Computed values

| Compound | Symmetry | Case | Theory | Remark | Configurational energy relative to the ordered P1 structure containing 50% unlike pairs [meV/atom] |
|---|---|---|---|---|---|
| SnZnCu2S3Se | P1, no. 1 | P1-ordered, unlike-pair fraction 42% | PBE+D3(BJ) | doubtful: it includes the strain energy of another functional's geometry | 0.908 |